First-principles data

* Ag2InAlTe4 in I-4: r2SCAN+rVV10 LTC in the direction of easiest heat flow at room temperature from the phonon Boltzmann equation at the r2SCAN level 1.48 W/(m·K)
* thulium oxyiodide in P4/nmm, temperature: 300: r2SCAN+rVV10 LTC in the direction of easiest heat flow at room temperature from the phonon Boltzmann equation at the r2SCAN level 8.69 W/(m·K), isotopically pure average lattice thermal conductivity at room temperature (r2SCAN, BTE) 6.02 W/(m·K), 4-phonon to total scattering rate ratio for heat-carrying modes (phonon BTE, r2SCAN, 300 K) 11.0 %, Λ_50 at room temperature (phonon BTE, r2SCAN) 13.0 nm, phononic thermal conductivity κ_ph parallel to the crystallographic a axis at room temperature from the BTE at the r2SCAN level 8.69 W/(m·K), b-axis κ_l at room temperature obtained by solving the BTE with the r²SCAN functional 8.69 W/(m·K)
* Cu2AuTaTe4 in P-42m, temperature: 300: r2SCAN+rVV10 LTC in the direction of easiest heat flow at room temperature from the phonon Boltzmann equation at the r2SCAN level 3.35 W/(m·K), isotopically pure average lattice thermal conductivity at room temperature (r2SCAN, BTE) 3.25 W/(m·K), 4-phonon to total scattering rate ratio for heat-carrying modes (phonon BTE, r2SCAN, 300 K) 9.2 %, Λ_50 at room temperature (phonon BTE, r2SCAN) 120.5 nm, phononic thermal conductivity κ_ph parallel to the crystallographic a axis at room temperature from the BTE at the r2SCAN level 3.35 W/(m·K), b-axis κ_l at room temperature obtained by solving the BTE with the r²SCAN functional 3.35 W/(m·K)
* ordered NaIn0.5Ga0.5Ge2 in Cc, temperature: 300: DFT-r2SCAN LTC in the direction of easiest heat flow at room temperature from the phonon Boltzmann equation at the r2SCAN level 1.56 W/(m·K), isotopically pure average lattice thermal conductivity at room temperature (r2SCAN, BTE) 1.39 W/(m·K), 4-phonon to total scattering rate ratio for heat-carrying modes (phonon BTE, r2SCAN, 300 K) 13.9 %, Λ_50 at room temperature (phonon BTE, r2SCAN) 43.2 nm, phononic thermal conductivity κ_ph parallel to the crystallographic a axis at room temperature from the BTE at the r2SCAN level 1.49 W/(m·K), b-axis κ_l at room temperature obtained by solving the BTE with the r²SCAN functional 1.28 W/(m·K)
* NaSnP in P63mc, temperature: 300: r2SCAN+rVV10 LTC in the direction of easiest heat flow at room temperature from the phonon Boltzmann equation at the r2SCAN level 5.04 W/(m·K), isotopically pure average lattice thermal conductivity at room temperature (r2SCAN, BTE) 4.07 W/(m·K), 4-phonon to total scattering rate ratio for heat-carrying modes (phonon BTE, r2SCAN, 300 K) 15.0 %, Λ_50 at room temperature (phonon BTE, r2SCAN) 23.6 nm, phononic thermal conductivity κ_ph parallel to the crystallographic a axis at room temperature from the BTE at the r2SCAN level 5.04 W/(m·K), b-axis κ_l at room temperature obtained by solving the BTE with the r²SCAN functional 5.04 W/(m·K)
* ZnBe3Te4 in I-42m, temperature: 300: r2SCAN+rVV10 LTC in the direction of easiest heat flow at room temperature from the phonon Boltzmann equation at the r2SCAN level 23.67 W/(m·K), isotopically pure average lattice thermal conductivity at room temperature (r2SCAN, BTE) 25.59 W/(m·K), 4-phonon to total scattering rate ratio for heat-carrying modes (phonon BTE, r2SCAN, 300 K) 7.7 %, Λ_50 at room temperature (phonon BTE, r2SCAN) 164.9 nm, phononic thermal conductivity κ_ph parallel to the crystallographic a axis at room temperature from the BTE at the r2SCAN level 23.67 W/(m·K), b-axis κ_l at room temperature obtained by solving the BTE with the r²SCAN functional 23.67 W/(m·K)
* GaGeCN in P3m1, temperature: 300: DFT-r2SCAN LTC in the direction of easiest heat flow at room temperature from the phonon Boltzmann equation at the r2SCAN level 182.88 W/(m·K), isotopically pure average lattice thermal conductivity at room temperature (r2SCAN, BTE) 257.68 W/(m·K), 4-phonon to total scattering rate ratio for heat-carrying modes (phonon BTE, r2SCAN, 300 K) 2.9 %, Λ_50 at room temperature (phonon BTE, r2SCAN) 452.3 nm, phononic thermal conductivity κ_ph parallel to the crystallographic a axis at room temperature from the BTE at the r2SCAN level 182.88 W/(m·K), b-axis κ_l at room temperature obtained by solving the BTE with the r²SCAN functional 182.88 W/(m·K)
* ordered TlIn0.5Ga0.5Te2 in P4/nbm: r2SCAN+rVV10 LTC in the direction of easiest heat flow at room temperature from the phonon Boltzmann equation at the r2SCAN level 0.77 W/(m·K)